Computed values

r2SCAN meta-GGA predicts that BaMnGe2S6 (C2/c) has a maximum sphere-projected spin moment of 4.34 Bohr magnetons. r2SCAN meta-GGA predicts that cubic Y7Hf (Fm-3m, No. 225) has a maximum sphere-projected spin moment of 0.92 Bohr magnetons. r²SCAN+U gives orthorhombic CaNiSbO(PO4)2 (Pnma, No. 62) a maximum sphere-projected spin moment of 1.73 Bohr magnetons, an average spin splitting within 1 eV below the valence band maximum of 0.000 eV, an average spin splitting in the lowest 1 eV of unoccupied states of 0.00 eV and a ΔE (lowest non-altermagnetic order minus lowest altermagnetic order) of 2.4 meV per magnetic atom. r2SCAN meta-GGA gives tetragonal Ti2RhIn (P4/mmm, No. 123) a maximum sphere-projected spin moment of 0.63 Bohr magnetons. r²SCAN+rVV10 predicts that monoclinic GaTiSe3 (P2_1/m, No. 11) has a maximum sphere-projected spin moment of 0.76 Bohr magnetons. r2SCAN meta-GGA predicts that cubic Nb2Co6B (Fm-3m, No. 225) has a maximum sphere-projected spin moment of 0.67 Bohr magnetons. r2SCAN meta-GGA predicts that PdCm2O4 (Cmce) has a maximum sphere-projected spin moment of 6.30 Bohr magnetons and a ΔE (lowest non-altermagnetic order minus lowest altermagnetic order) of -9.2 meV per magnetic atom. r2SCAN meta-GGA gives orthorhombic Cm2S3 (Pnma, No. 62) a maximum sphere-projected spin moment of 6.75 Bohr magnetons and a ΔE (lowest non-altermagnetic order minus lowest altermagnetic order) of -3.8 meV per magnetic atom. r2SCAN meta-GGA gives tetragonal VRhPd (I4mm, No. 107) a maximum sphere-projected spin moment of 0.85 Bohr magnetons. r2SCAN meta-GGA predicts that orthorhombic CsCaCuF6 (Imma, No. 74) has a maximum sphere-projected spin moment of 1.16 Bohr magnetons, an average spin splitting within 1 eV below the valence band maximum of 0.020 eV, an average spin splitting in the lowest 1 eV of unoccupied states of 0.012 eV and a ΔE (lowest non-altermagnetic order minus lowest altermagnetic order) of 3.3 meV per magnetic atom. r2SCAN meta-GGA gives tetragonal Zr2FeCu (P4/mmm, No. 123) a maximum sphere-projected spin moment of 1.92 Bohr magnetons. r2SCAN meta-GGA gives Li2PuZr2S6 (C2/m) a maximum sphere-projected spin moment of 4.78 Bohr magnetons. r²SCAN+U gives monoclinic K2FeF5 (C2/m, No. 12) a maximum sphere-projected spin moment of 4.03 Bohr magnetons. In experiments on K2FeF5 (Pna21), the ordered moment is 3 μB (for Fe, neutron diffraction). r2SCAN meta-GGA predicts that monoclinic Y2MgCo2 (C2/c, No. 15) has a maximum sphere-projected spin moment of 1.39 Bohr magnetons, an average spin splitting within 1 eV below the valence band maximum of 0.083 eV, an average spin splitting in the lowest 1 eV of unoccupied states of 0.11 eV, a largest transport spin polarization of 35 % and a ΔE (lowest non-altermagnetic order minus lowest altermagnetic order) of 15 meV per magnetic atom. r2SCAN meta-GGA predicts that orthorhombic CrAu5 (Cmmm, No. 65) has a maximum sphere-projected spin moment of 3.83 Bohr magnetons. r2SCAN meta-GGA gives Ru(Se2O5)(SeO4) (Cc) a maximum sphere-projected spin moment of 1.07 Bohr magnetons, an average spin splitting within 1 eV below the valence band maximum of 0.047 eV, an average spin splitting in the lowest 1 eV of unoccupied states of 0.035 eV and a ΔE (lowest non-altermagnetic order minus lowest altermagnetic order) of 0.5 meV per magnetic atom. r2SCAN meta-GGA gives monoclinic Zr3Ti2Al4 (C2/m, No. 12) a maximum sphere-projected spin moment of 0.59 Bohr magnetons. r2SCAN meta-GGA predicts that CeS (Fm-3m) has a maximum sphere-projected spin moment of 1.03 Bohr magnetons. Experiment gives it an ordered moment of 0.57 μB (cubic, for Ce, 4.2 K). r2SCAN meta-GGA gives Ba2CuO3 (Immm) a maximum sphere-projected spin moment of 0.41 Bohr magnetons. r2SCAN meta-GGA gives tetragonal TiCoAl2 (P4/mmm, No. 123) a maximum sphere-projected spin moment of 0.80 Bohr magnetons. r²SCAN+rVV10 predicts that monoclinic BiMnSe2Br (C2/m, No. 12) has a maximum sphere-projected spin moment of 4.42 Bohr magnetons. r2SCAN meta-GGA gives Co3CrSe4 (P-43m) a maximum sphere-projected spin moment of 2.63 Bohr magnetons. r2SCAN meta-GGA gives monoclinic MoFePt4 (C2/m, No. 12) a maximum sphere-projected spin moment of 3.34 Bohr magnetons. r2SCAN meta-GGA predicts that KAcRhO3 (C2/m) has a maximum sphere-projected spin moment of 0.57 Bohr magnetons. r²SCAN+rVV10 gives orthorhombic Cs2MnSe2 (Ibam, No. 72) a maximum sphere-projected spin moment of 4.21 Bohr magnetons. r2SCAN meta-GGA predicts that tetragonal V2ZnAl (P4/mmm, No. 123) has a maximum sphere-projected spin moment of 1.66 Bohr magnetons and a ΔE (lowest non-altermagnetic order minus lowest altermagnetic order) of -120 meV per magnetic atom. r2SCAN meta-GGA gives orthorhombic dichromium boride (Fddd, No. 70) a maximum sphere-projected spin moment of 1.15 Bohr magnetons, an average spin splitting within 1 eV below the valence band maximum of 0.044 eV, an average spin splitting in the lowest 1 eV of unoccupied states of 0.066 eV, a largest transport spin polarization of 37 % and a ΔE (lowest non-altermagnetic order minus lowest altermagnetic order) of 11 meV per magnetic atom. r²SCAN+rVV10 predicts that C7H7MnN7O (Cc) has a maximum sphere-projected spin moment of 4.06 Bohr magnetons, an average spin splitting within 1 eV below the valence band maximum of 0.016 eV, an average spin splitting in the lowest 1 eV of unoccupied states of 0.006 eV and a ΔE (lowest non-altermagnetic order minus lowest altermagnetic order) of 10 meV per magnetic atom. r2SCAN meta-GGA gives AgCrZrS4 (P2/m) a maximum sphere-projected spin moment of 2.78 Bohr magnetons. r2SCAN meta-GGA gives monoclinic GdCrOS2 (C2/m, No. 12) a maximum sphere-projected spin moment of 6.85 Bohr magnetons. r²SCAN+U+rVV10 predicts that monoclinic CoOF3 (C2/m, No. 12) has a maximum sphere-projected spin moment of 3.08 Bohr magnetons. r2SCAN meta-GGA gives Ba2MnPt4Sn3 (P-4m2) a maximum sphere-projected spin moment of 4.22 Bohr magnetons.